CuSiO$_{3}$ [#51] by r²SCAN => mean discharge potential against lithium with a lower cut-off of 1.5 V 2.91 V, gravimetric Li capacity (1.5 V lower cut-off) 384 mAh/g, relative volume change upon reaction with lithium down to 1.5 V 20 %, fraction of the capacity that full reduction of Cu could account for 100 %